Simulation summary

Q: What does DFT-PBE give for CdMg10O12Zn (P-1)?
A: The ρ is 4.235 g/cm3, the average distance from each atom to its closest neighbor is 2.120 Å, the cell length a is 6.092 Å, the b is 6.095 Å, the cell parameter along the c axis is 8.066 Å and the average distance from Zn to its 6 nearest neighbors is 2.193 Å.